bismuth scandium aluminum nitride (BiSc12Al11N24) in Pm, #6, (12-1) surface | r2SCAN | γ_surf 1.58 J m⁻²
Y3PTe3 in P21/m, #11 | r2SCAN+rVV10 | calculated density 5.29 g/cc | ΔE vs. competing phases 66 meV atom⁻¹ | atomization energy per atom 5.12 eV atom⁻¹ | N(E_F) 0.10 per eV per atom
Ti-Mo-Pb compound Ti2MoPb in Fm-3m, #225, (111) surface | r2SCAN | γ_surf 1.51 J m⁻²
V4SiC3(10-11) in P63/mmc, #194 | r2SCAN | γ_surf 1.99 J m⁻²